Calculated properties

[PBEsol] Si(001) slab with an additional 1 P and 1 H (model 863779): energy relative to the starting structure = 0.10 eV
[PBEsol] HfO2: monoclinic HfO2 with 1 F, 3 O and 1 Si added, and 1 Hf removed, in charge state −1, structure c874a1: energy relative to the starting structure = 0.06 eV